First-principles data

Compound; System; Theory; Remark; avg. M–NH bond length (surface NH, bound to 3 cations) [Å]; Mean Bader charge q_B of surface NH species shared by 3 metal centres [e]; Bader charge averaged over surface NH₃ species that bind no cation [e]; Mean NH₃–cation bond distance for surface NH₃ with 1 cation neighbour [Å]; Average Bader charge of surface NH₃ bonded to 1 cation [e]; Mean cation–O bond length for 3-coordinate O at the surface [Å]
a free-standing (110) film of 10 cation layers cut from zinc blende (F-43m) GaN; indexed on a 4.5 × 4.5 × 4.5 Å cell, 2×2 cell, with 6 H2O taken up on each face per 57 Å² cell; r²SCAN+rVV10; not checked against measurements; 1.93; -1.06; 0.04; 2.10; 0.11; 1.91